Computed values

Calculations on an O atom (bonded to 2 In, 1 Ga and 1 Zn; 3.39 Å from the defect) at interstitial H (charge +1; as a hydroxyl; nearest metals Ga at 2.4 Å, In at 2.5 Å, In at 2.8 Å, In at 2.9 Å and In at 3.0 Å) in amorphous In-Ga-Zn oxide (In:Ga:Zn = 3:2:1) with r2SCAN meta-GGA (remark: such values missed their lab check; a learned potential made the glass) yield a quadrupole coupling C_Q of ¹⁷O of -2.49 MHz and a field-gradient asymmetry η of 0.69.

With HSE06 on r2SCAN geometries, we obtain for a Zn atom (bonded to 4 O; 3.19 Å from the defect) at an O vacancy (charge 0; the missing O was bonded to 1 In, 1 Ga and 1 Zn; nearest metals In at 2.3 Å, Zn at 2.3 Å, Ga at 2.6 Å, Ga at 2.6 Å and Zn at 3.2 Å) in a-InGaZnO (In:Ga:Zn = 1:4:1) (remark: such values missed their lab check; a learned potential made the glass; it may ionize in a larger cell; includes a lasting rearrangement of the glass) a quadrupole coupling C_Q of ⁶⁷Zn of -18.7 MHz.

With DD-r2SCAN, we obtain for the P-O pair (P_Si–O_i) in β-Si3N4 in #176 (net spin 0 μB at charge +1 and 1 μB at charge 0, in a metastable form at charge 0) (remark: the pair isn't bound at some charges; the carrier changes its orbital on the way; other motions may carry the capture; such barriers missed their lab check, and real ones can be far lower) a Marcus capture barrier (electron capture at charge +1) of 0.05 eV.

With r2SCAN+rVV10, we obtain for a shorted capacitor of wurtzite Al0.67Sc0.33N (0001) on Mo(110) and under W(110) (8 cation planes thick, ordered alloy with zigzag chains of the rarer cation, bcc Mo and bcc W strained to fit the film, abrupt single-domain model, polarized toward the top interface, at the interface that the polarization points away from) (remark: not checked against measurements) an areal density of contacts from the film's Sc to the electrode's Mo of 15.7 per nm², a shortest length of contacts from the film's Sc to the electrode's Mo of 2.74 Å and a mean length of contacts from the film's Sc to the electrode's Mo of 3.28 Å.

Calculations on C on B's site next to C on N's site in BN in F-43m (charge +1, spin 1/2, about Cs symmetry, nucleus: C with 1 C at 1.50 Å and 3 N at 1.51 to 1.52 Å, part of the defect, 1.5 Å from the atom with the most spin) with r2SCAN on HSE06 geometries (remark: in a test radical the isotropic part was over 25% off the all-electron value) yield an isotropic ¹³C hyperfine coupling a of -14.3 MHz and an axial ¹³C hyperfine coupling b (A∥ = a + 2b) of 0.49 MHz.

Calculations on an In atom (with a share of the trapped electrons; neighbours O at 2.11, 2.15 and 2.17 Å; nearest metal In at 2.71 Å; 2.01 Å from the defect) at an O vacancy with one H 3.7 Å away (charge -1; as H on metal; the missing O was bonded to 2 In and 1 Ga; the metals nearest to the vacant site are In at 2.0 Å, In at 2.0 Å, In at 3.4 Å, In at 3.4 Å and In at 3.5 Å) in amorphous In-Ga oxide (In:Ga = 3:1) with LAK on r2SCAN geometries (remark: such values missed their lab check, which had only other elements; a learned potential made the glass; metals trap two of the electrons, and in HSE06 such forms are almost never as stable as charge +1) yield a quadrupole coupling C_Q of ¹¹⁵In of -478 MHz and a field-gradient asymmetry η of 0.06.

With r2SCAN meta-GGA, we obtain for Mn_Si at the Σ11 (113)[1-10] symmetric tilt grain boundary in CaF2-type NiSi2 (substituting for Si on the boundary plane, one solute atom per 0.72 nm²) (remark: not checked against measurements) a segregation energy from a substitutional site in bulk NiSi2 (negative if bound) of -0.43 eV.

Calculations on Al on Hf's site next to Al on Hf's site in monoclinic HfO2 in P21/c (net spin 2 μB at charge +2 and 1 μB at charge +1) with DD-r2SCAN + one-dimensional multiphonon theory with HSE06 coupling (remark: the same atoms are lower as another defect; the host also self-traps holes; from an extrapolated curve; such values missed their lab check badly, and real capture can be far faster) yield a direct multiphonon capture cross-section at 300 K (hole capture at charge +1) of 1.8e-17 cm².

With optB88-vdW//rev-vdW-DF2, we obtain for the elementary step IrF2* + * → IrF* + F* on Ir(100) (remark: this method puts whole depositions too far uphill) a reaction energy (each species adsorbed separately) of -0.67 eV.

With HSE06 ΔSCF on r2SCAN geometries, we obtain for an O atom (neighbours Ga at 1.86 Å (which has 4 O), In at 2.09 Å (5 O), Ga at 2.12 Å (5 O), In at 2.26 Å (6 O)) in non-crystalline In-Ga oxide of metal composition In:Ga = 1:2 (defect-free, quenched sample 4) (remark: not checked against measurements; a learned potential made the glass) a core-level O 1s binding-energy shift (relative to its element's mean in the defect-free film) of -0.16 eV.

Calculations on an O atom (bonded to 4 In; 2.77 Å from the defect) at an O vacancy holding one H (charge -1; as H on metal; the missing O was bonded to 2 In and 1 Ga; nearest metals In at 1.6 Å, In at 2.1 Å, Ga at 2.4 Å, Zn at 3.6 Å and In at 3.9 Å) in a-InGaZnO (In:Ga:Zn = 10:1:1) with HSE06 on r2SCAN geometries (remark: such values missed their lab check; a learned potential made the glass; it may ionize in a larger cell; metals trap two of the electrons, and in HSE06 such forms are almost never as stable as charge +1) yield a quadrupole coupling C_Q of ¹⁷O of -2.64 MHz.

With HSE06-D3(BJ)//r2SCAN+rVV10 with a CCSD(T) cluster correction, we obtain for the etch step (*O)2SiF2 + HCl(g) + NH3(g) → (*O)SiClF2 + *OH + NH3(g) (HCl breaking the Si-O back bond, with NH3 as the proton's relay; once the site has reacted with 1 HF) on α-cristobalite SiO2(101) at a single-silanol coverage of 4.9 groups/nm² (1.63 nm² cell) (remark: r2SCAN+rVV10 missed its lab check on barriers; a higher saddle may lie on the way; the saddle covers only a later part of the step; the saddle covers only part of the step) a reverse barrier (from the adsorbed products) of 0.12 eV.